Simulation summary

NaNbS₂ in P6̄m2, -1% biaxial strain parallel to (0001) by r²SCAN+D3(BJ) → hole eff. mass (directional harmonic avg.) 0.669 mₑ, strain-induced change in total energy 2.431 meV per atom, mean in-plane normal stress in the tension-positive convention -2.246 GPa
Na₂ScTiO₄ in P2/m, +1.6% biaxial strain parallel to (001) by PBEsol → magnetization M 0.1 μB per atom
UPt₅Al₂ in I4/mmm by PBEsol → calculated energy band gap 0.0 eV
Hg₆S₃SeTe₂ in Cm by Stillinger-Weber (force field) → bulk modulus B0 54 GPa
W₃CrMn₈ in P3m1 by MACE-MPA-0 (machine-learned potential) → C44 88.44 GPa, ν_VRH 0.313, polycrystalline P-wave velocity 5.360 km/s, vt (polycrystal) 2.795 km/s, Debye temperature (elastic) 402.6 K
NiAs-type niobium monosulfide, under uniaxial strain of -1.5% in the [112̄0] direction by optB88-vdW → electronic DOS in a window of about ±0.2 eV centered on the Fermi energy 0.701 states/eV per atom, average band velocity magnitude at EF 4.994 10⁵ m/s, strain-induced change in total energy 1.755 meV per atom, longitudinal stress in uniaxial tension (+) or compression (−) -2.556 GPa
Os₆BSi₂ in P6̄2m, at the lattice parameters of Fe₆BSi₂ by PET-OMat-S (machine-learned potential) → C11 881.2 GPa, C12 768.3 GPa, C13 744.5 GPa, C33 493.5 GPa, C44 369.2 GPa
LuMn6FeO12 in C2/m by PBE+U → atomic volume 11 Å^3/atom
K₂NaYCl₆ in R3̄ by HSE06 → calculated energy band gap 6.7 eV
Ni₇AlGe₂ in I4/mmm by PET-OMat-S (machine-learned potential) → bulk modulus B0 161 GPa
Mn₃Sn in P6₃/mmc, at p = 2 GPa by HSE12s → calculated energy band gap 0.0 eV
CsICl₆ in R3̄ by DD-r²SCANH → energy at which optical absorption first reaches 10 per micrometre 4.460 eV, power reflection coefficient at 589 nm 12.10 %, n at 589 nm 2.067, extinction coefficient at 589 nm 0.000, n at 193 nm 3.013, extinction coefficient at 193 nm 1.106
ordered Mg₀.₂₅Cd₀.₇₅O in Pmmm by HSE12s → calculated energy band gap 1.6 eV
skippenite (Bi2Se2Te) in R-3m, +2.4% uniaxial strain along [0001] by rev-vdW-DF2 → average electron effective mass 0.12 mₑ
Mg2CdSnSe4 in Pmm2 by r²SCAN → atomic volume 23 Å^3/atom
VW3Se8 in Pmm2 by rev-vdW-DF2 → electronic DOS in a window of about ±0.4 eV centered on the Fermi energy 0.345 states/eV per atom